SrBiO3, (11-20) surface slab, around 12 Å in thickness, indices relative to the ordered structure's axes, outermost O exchanged for Se by HSE06 hybrid DFT -> E_vac − E_CBM 5.04 eV
NbPo2H [R3m], nanosheet, 1 monolayer by rVV10 -> E_vac − E_CBM 3.61 eV
Ca2PN3 [Cmce], (001) surface, 11.2 Å film by r2SCAN+D3(BJ) -> E_vac − E_CBM 1.29 eV
SrV2O6 [C2/m], (010) surface, slab thickness = 5.4 Å by HSE06 hybrid DFT -> E_vac − E_CBM 3.82 eV
GeSi3 [Pmmn], (100) surface, slab thickness 5.8 Å, H-passivated by HISS -> E_vac − E_CBM 2.94 eV
SrAuP [I4_1md], (100) surface, slab thickness = 4.3 Å by rev-vdW-DF2 -> E_vac − E_CBM 2.00 eV
TiVO4 [Imm2], (010) surface, slab thickness = 9.4 Å by r2SCAN meta-GGA -> E_vac − E_CBM 4.55 eV
PbMn2Br6 [C2/m], nanosheet, 1 monolayer by HISS -> E_vac − E_CBM 3.32 eV
BaPdO3 [P6_3mc], (11-20) surface, slab thickness = 8.5 Å by vdW-DF-cx -> E_vac − E_CBM 3.49 eV
NaAuO2 [Cmcm], (100) surface, slab thickness = 5.4 Å by HSE06 hybrid DFT -> E_vac − E_CBM 3.23 eV
K4OBr2 [I4/mmm], (100) surface, 12.8 Å film by HSE06 hybrid DFT -> E_vac − E_CBM 1.35 eV
Mg2SeI2, nanosheet by GGA-PBEsol -> E_vac − E_CBM 3.53 eV